formula & space group & theory & result \\
\hline
MnPt4Ni5 & P4/m, tetragonal & EV93 & magnetic moment 0.86 μB/atom \\
SmPtSn & P-62m & HISS & density of states within about 0.4 eV of the Fermi level 0.245 states/eV per atom; spin polarisation near the Fermi level 9.79 %; largest spin moment on one atom 5.100 μB \\